Calculated properties

Compound	System	Method	Remark	Result
tBuCOOH adsorbed on bare TiN(100)	coverage 0.86 per nm², intact	rev-vdW-DF2	the same calculation in r2SCAN+rVV10 missed its lab check; at best metastable, as a reacted form is lower in r2SCAN+rVV10	energy of adsorption, negative when adsorption is favorable -1.01 eV
amorphous In-Ga-Zn-O (In:Ga:Zn = 2:1:1)	O atom (bonded to 2 In and 1 Ga at 1.83 to 2.16 Å) (the higher in coupling of 2 such), defect-free, quenched sample 5	r2SCAN with semicore states	such values missed their lab check; a learned potential made the glass	¹⁷O quadrupolar coupling constant C_Q 5.49 MHz